| Compound | Space group | System | Functional | Result |
|---|---|---|---|---|
| (110)-oriented orthorhombic BaNi2P4 surface | - | spin-unpolarized | r2SCAN | specific surface energy 0.88 J m-2 |
| (110)-oriented Zr3Sb surface | I-4 | - | r2SCAN | r2SCAN-calculated hydrogen adsorption energy ΔE_H -1.26 eV |
| Pd15MoSe32 | P-1 | - | r2SCAN | mass density 7.00 g/cm³; signed distance to the hull of all other phases (positive above) 54 meV atom⁻¹; E_coh 3.38 eV per atom; DOS at the Fermi level 0.17 per eV per atom |
| Sr2HfO4 | P42/ncm | Sc on Hf's site | the study of a defect (r2SCAN, along one configuration coordinate) | full width at half maximum of the defect emission at 300 K 0.63 eV; defect Huang-Rhys factor S 21.8 |